Q: What does HISS give for the Hf-Ir-Pd compound HfIrPd (space group Cmcm, orthorhombic)?
A: The calculated band gap is 0.00 eV.

Task: estimate the HSE06 hybrid DFT result for CuWO3F2 (space group P21/m) (at 16 GPa) (remark: doubtful: the k-points may have missed a band edge, or a crossing of bands).
Answer: calculated band gap 4.21 eV

Q: What does mTASK give for ordered Sr0.25Ca0.75Po (space group Pm-3m, cubic) (biaxially strained by +1.5% in the (110) plane)?
A: The electron effective mass m* is 0.38 m_e.

Task: estimate the DFT (PBEsol) result for Pb4CdS5 (space group I4).
Answer: directionally averaged hole effective mass (harmonic mean) 0.320 m_e, isotropic shear modulus μ (Hill approximation) 26.92 GPa, isotropic Young's modulus in the Voigt–Reuss–Hill (VRH) scheme 69.79 GPa, C11 119.7 GPa and C12 43.80 GPa

Task: estimate the MVS result for ThCr2Si2-type NpCo2Si2 (remark: not the ground state; doubtful).
Answer: density of states N(E) averaged over approximately EF ± 0.2 eV 0.984 states/eV per atom, spin polarisation near the Fermi level 22.68 % and max. atomic spin moment ms 3.169 μ_B

Task: estimate the DFT (PBEsol) result for BaSrSe2O8 (space group P-3m1) (on the lattice of BaSrS2O8).
Answer: isotropic shear modulus μ (Hill approximation) 18.73 GPa, isotropic Young's modulus in the Voigt–Reuss–Hill (VRH) scheme 51.98 GPa, C11 107.4 GPa, C12 67.68 GPa and C13 58.22 GPa

Q: What does DFT (PBEsol) give for Cd3Dy (space group Fm-3m) (remark: not the ground state)?
A: The calculated band gap is 0.00 eV.

Task: estimate the N12 result for the hafnium zirconium titanium nitride HfZrTi2N4 (space group R3m, rhombohedral).
Answer: density of states N(E) averaged over approximately EF ± 0.2 eV 0.363 states/eV per atom

Q: What does r2SCAN meta-GGA give for the Nb-Cr compound Nb5Cr (space group Cmmm, orthorhombic) (biaxially strained by +1% in the (001) plane)?
A: The density of states N(E) averaged over approximately EF ± 0.2 eV is 1.220 states/eV per atom, the strain energy is 2.491 meV atom⁻¹ and the avg. in-plane stress (+ = tension) is 2.436 GPa.

Q: What does RPA@r2SCAN give for the Ti-W-Al compound TiW6Al (space group P4/mmm, tetragonal)?
A: The formation energy is 0.08 eV/atom.

Q: What does r2SCAN meta-GGA give for Hg7Se5Te2 (space group R3m, rhombohedral) (biaxially strained by +0.75% in the (0001) plane)?
A: The unit cell dimension a is 4.493 Å, the lattice constant c is 75.93 Å, the density is 7.710 g cm⁻³, the average nearest-neighbor distance is 2.705 Å, the minimum distance from Te to its nearest neighbors is 2.804 Å and the distance from Te to its farthest first-shell neighbor is 2.846 Å.

Task: estimate the DFT (PBEsol) result for the Ti-Nb-W-Al compound TiNb3W3Al (space group R3, rhombohedral).
Answer: volume per atom 16.3 Å³ per atom